* β-Ga$_{2}$O$_{3}$, N substituting for O, on the 4i site with 3 Ga neighbours at a mean 1.87 Å: G0W0 from r2SCAN + r2SCAN relaxation energies (remark: the host's gap may be too narrow; not converged with the cell's size; not checked against measurements) acceptor level (0/1−) above E$_{v}$ 3.35 eV; vs measured: Ga2O3 (β, C2/m): defect level above the valence band = 0.165 eV (film, for N, acceptor)
* SiHF$_{2}$ on Si-terminated h-MoSi$_{2}$(10$\bar{1}$1): rev-vdW-DF2 (remark: this method missed its lab check; the surface itself rearranges; a pose with a barely broken bond is lower; some starts fell apart, so it may be short-lived) formation energy relative to HF(g), SiH$_{4}$(g) and H$_{2}$(g) -3.05 eV